Simulation summary

Calculations on the reaction O-H* + Mo(PhEt)2 → O-Mo(PhEt)(PhEt·H)* (Mo(PhEt)2 = bis(ethylbenzene)molybdenum) on amorphous HfO2 surface with an OH density of 6.7 nm⁻² (1.19 nm² slab cell, gas phase at 10 Pa) with transition-state theory on r2SCAN+rVV10 (remark: this method missed its lab check on sticking probabilities; a lower path may exist; crowded by its periodic images; one patch of a glass that a learned potential made; the product can fall back, so it assumes a further step that takes 1 s) yield a log10 of the net rate per site in s⁻¹, ignoring competing reactions (150 °C) of -6.9, a log10 of the net rate per site in s⁻¹, ignoring competing reactions (250 °C) of -7.3, a log10 of the net rate per site in s⁻¹, ignoring competing reactions (350 °C) of -8.6 and a log10 of the net rate per site in s⁻¹, ignoring competing reactions (450 °C) of -9.6.

Calculations on the reaction Mo(cht)(CO)3 → C10H7MoO3* + H* (by C-H scission, on the surface's metal atoms; Mo(cht)(CO)3 = tricarbonyl(cycloheptatriene)molybdenum) at a full inhibitor layer of 3-hexyne (bound by hexyne → C6H9* + ½ H2; 2.8 per nm²), less one molecule per cell, on clean (100)-oriented TiN surface (simulation cell cross-section 1.78 nm²) with r2SCAN+rVV10 (remark: not checked against measurements; from a constrained structure, not a true saddle; other bonds change too) yield a transition-state energy (relative to the separated reactants) of 0.26 eV and a shift of the transition-state energy by the inhibitor (inhibited less uninhibited surface, each at its best site) of 0.97 eV.